## Co3GeSi2 (space group Cmmm, #65), +1% biaxial strain in the (010) plane
PET-OMat-S (machine-learned potential) results
strain energy per atom: 1.355 meV per atom
direction-averaged in-plane stress σ_ip (positive for tension): 1.848 GPa

## MgZnO2 (space group Cm, #8), -3% uniaxial strain along [100], other dimensions held
PBEsol results
strain energy per atom: 6.428 meV per atom
tension-positive uniaxial stress: -5.494 GPa

## Cd6SeSTe4 (space group P3, #143), +2.4% uniaxial strain along [1-100], other dimensions held
Stillinger-Weber (force field) results
strain energy per atom: 4.348 meV per atom
tension-positive uniaxial stress: 1.839 GPa

## anhydrite (CaSO4) (space group Cmcm, #63), +1.6% uniaxial strain along [100], other dimensions held
LDA results
strain energy per atom: 1.415 meV per atom
tension-positive uniaxial stress: 2.254 GPa

## Zr2P2ClBr, two-dimensional crystal, +2% biaxial strain in its plane
PET-OMat-S (machine-learned potential) results
strain energy per atom: 2.998 meV per atom
mean in-plane 2D stress (positive = tensile): 1.050 N/m

## rock-salt SnSe (space group Fm-3m, #225), +1.2% biaxial strain in the (110) plane
PBE results
strain energy per atom: 2.251 meV per atom
direction-averaged in-plane stress σ_ip (positive for tension): 1.080 GPa

## Zr2VRu3Si3 (space group Amm2, #38), +1.5% uniaxial strain along [001]
SevenNet-0 (machine-learned potential) results
strain energy per atom: 1.492 meV per atom
tension-positive uniaxial stress: 2.067 GPa

## LuF3 (space group P-3m1, #164), -3.6% uniaxial strain along [0001], other dimensions held
SevenNet-0 (machine-learned potential) results
strain energy per atom: 19.18 meV per atom
tension-positive uniaxial stress: -13.22 GPa

## InSbNP (space group P3m1), +2% biaxial strain in the (0001) plane, other dimensions held
PBE+D3(BJ) results
strain energy per atom: 10.93 meV per atom
direction-averaged in-plane stress σ_ip (positive for tension): 3.795 GPa

## Si3Ge3N8 (space group Pm, #6), +2.25% biaxial strain in the (010) plane, other dimensions held
PBEsol results
remark: doubtful
strain energy per atom: 17.08 meV per atom

## CaCuV4O12 (space group P-1, #2), +0.75% biaxial strain in the (001) plane
PET-OMat-S (machine-learned potential) results
strain energy per atom: 0.361 meV per atom
direction-averaged in-plane stress σ_ip (positive for tension): 0.590 GPa

## In5GaN6 (space group Cm, #8), +1.6% uniaxial strain along [001]
MACE-MPA-0 (machine-learned potential) results
strain energy per atom: 1.691 meV per atom
tension-positive uniaxial stress: 2.228 GPa

## Pd3Ag3Sn2 (space group Pmm2, #25), +2.25% shear strain between [010] and [100]
PET-OMat-S (machine-learned potential) results
strain energy per atom: 0.690 meV per atom
shear stress σ_s: 0.550 GPa

## BaTiO3 (space group Amm2), -1% biaxial strain in the (001) plane
PBE results
strain energy per atom: 2.597 meV per atom
direction-averaged in-plane stress σ_ip (positive for tension): -3.216 GPa

## La3Sc2N5 (space group C2/m, #12), +0.5% biaxial strain in the (001) plane
MACE-MPA-0+D3(BJ) (machine-learned potential) results
strain energy per atom: 0.640 meV per atom
direction-averaged in-plane stress σ_ip (positive for tension): 1.329 GPa

## 4H-SiC, +2% uniaxial strain along [0001]
PET-OMAD-S (machine-learned potential) results
strain energy per atom: 6.510 meV per atom
tension-positive uniaxial stress: 9.881 GPa